DFT results

According to r2SCAN shifted to the HSE06 gap+SOC, orthorhombic Bi2OSF2 (No. 26) has an absorption threshold for vertical transitions at α = 1 μm⁻¹ of 2.95 eV, a theoretical absorption onset relative to the band gap of 0.09 eV, an absorption threshold for vertical transitions at α = 10 μm⁻¹ of 3.49 eV, a direct-transition absorption coefficient α(589 nm) of 0.00 per μm and a η_max of an ideal 0.5 μm thick solar cell (direct transitions only) of 5.0 %.
At the r2SCAN+rVV10 shifted to the HSE06 gap level, Sr3CaN2I2 (Cm) shows an absorption threshold for vertical transitions at α = 1 μm⁻¹ of 3.02 eV, a theoretical absorption onset relative to the band gap of 0.05 eV, an absorption threshold for vertical transitions at α = 10 μm⁻¹ of 3.64 eV, a direct-transition absorption coefficient α(589 nm) of 0.00 per μm and a η_max of an ideal 0.5 μm thick solar cell (direct transitions only) of 4.3 %.
At the r2SCAN shifted to the HSE06 gap level, rhombohedral Cs2HfTe3O12 (No. 166) shows an absorption threshold for vertical transitions at α = 1 μm⁻¹ of 4.05 eV, a theoretical absorption onset relative to the band gap of 0.67 eV, an absorption threshold for vertical transitions at α = 10 μm⁻¹ of 4.66 eV, a direct-transition absorption coefficient α(589 nm) of 0.00 per μm and a η_max of an ideal 0.5 μm thick solar cell (direct transitions only) of 0.0 %.
At the r2SCAN shifted to the HSE06 gap level, monoclinic Ba2Ti3O8 (No. 12) shows an absorption threshold for vertical transitions at α = 1 μm⁻¹ of 4.61 eV, a theoretical absorption onset relative to the band gap of 0.29 eV, an absorption threshold for vertical transitions at α = 10 μm⁻¹ of 4.77 eV, a direct-transition absorption coefficient α(589 nm) of 0.00 per μm and a η_max of an ideal 0.5 μm thick solar cell (direct transitions only) of 0.0 %.
According to r2SCAN+rVV10 shifted to the HSE06 gap, monoclinic Rb2YAcS4 (No. 10) has an absorption threshold for vertical transitions at α = 1 μm⁻¹ of 3.59 eV, a theoretical absorption onset relative to the band gap of 0.18 eV, an absorption threshold for vertical transitions at α = 10 μm⁻¹ of 3.94 eV, a direct-transition absorption coefficient α(589 nm) of 0.00 per μm and a η_max of an ideal 0.5 μm thick solar cell (direct transitions only) of 1.0 %.
At the r2SCAN+rVV10 shifted to the HSE06 gap level, orthorhombic CsK2LiCl4 (No. 63) shows an absorption threshold for vertical transitions at α = 1 μm⁻¹ of 6.56 eV, a theoretical absorption onset relative to the band gap of 0.08 eV, an absorption threshold for vertical transitions at α = 10 μm⁻¹ of 7.28 eV, a direct-transition absorption coefficient α(589 nm) of 0.00 per μm and a η_max of an ideal 0.5 μm thick solar cell (direct transitions only) of 0.0 %.
According to r2SCAN+rVV10 shifted to the HSE06 gap, triclinic C8H10O3 (No. 2) has an absorption threshold for vertical transitions at α = 1 μm⁻¹ of 4.50 eV, a theoretical absorption onset relative to the band gap of 0.10 eV, an absorption threshold for vertical transitions at α = 10 μm⁻¹ of 4.61 eV, a direct-transition absorption coefficient α(589 nm) of 0.00 per μm and a η_max of an ideal 0.5 μm thick solar cell (direct transitions only) of 0.0 %.
At the r2SCAN shifted to the HSE06 gap level, monoclinic BaCaP4O12 (No. 14) shows an absorption threshold for vertical transitions at α = 1 μm⁻¹ of 8.24 eV, a theoretical absorption onset relative to the band gap of 0.67 eV, an absorption threshold for vertical transitions at α = 10 μm⁻¹ of 9.09 eV, a direct-transition absorption coefficient α(589 nm) of 0.00 per μm and a η_max of an ideal 0.5 μm thick solar cell (direct transitions only) of 0.0 %.
At the r2SCAN shifted to the HSE06 gap level, Ba3F8 (Cm) shows an absorption threshold for vertical transitions at α = 1 μm⁻¹ of 3.28 eV, a theoretical absorption onset relative to the band gap of 0.04 eV, an absorption threshold for vertical transitions at α = 10 μm⁻¹ of 3.48 eV, a direct-transition absorption coefficient α(589 nm) of 0.00 per μm and a η_max of an ideal 0.5 μm thick solar cell (direct transitions only) of 2.4 %.
According to r2SCAN shifted to the HSE06 gap, trigonal K2ZrV2O8 (No. 147) has an absorption threshold for vertical transitions at α = 1 μm⁻¹ of 5.13 eV, a theoretical absorption onset relative to the band gap of 0.10 eV, an absorption threshold for vertical transitions at α = 10 μm⁻¹ of 5.22 eV, a direct-transition absorption coefficient α(589 nm) of 0.00 per μm and a η_max of an ideal 0.5 μm thick solar cell (direct transitions only) of 0.0 %.
According to r2SCAN shifted to the HSE06 gap, triclinic Rb2B10O14(OH)4·H2O (No. 2) has an absorption threshold for vertical transitions at α = 1 μm⁻¹ of 8.21 eV, a theoretical absorption onset relative to the band gap of 0.48 eV, an absorption threshold for vertical transitions at α = 10 μm⁻¹ of 8.73 eV, a direct-transition absorption coefficient α(589 nm) of 0.00 per μm and a η_max of an ideal 0.5 μm thick solar cell (direct transitions only) of 0.0 %.
According to r2SCAN shifted to the HSE06 gap, tetragonal cobalt thiogallate (No. 121) has an absorption threshold for vertical transitions at α = 1 μm⁻¹ of 3.26 eV, a theoretical absorption onset relative to the band gap of 0.17 eV, an absorption threshold for vertical transitions at α = 10 μm⁻¹ of 3.38 eV, a direct-transition absorption coefficient α(589 nm) of 0.00 per μm and a η_max of an ideal 0.5 μm thick solar cell (direct transitions only) of 2.4 %.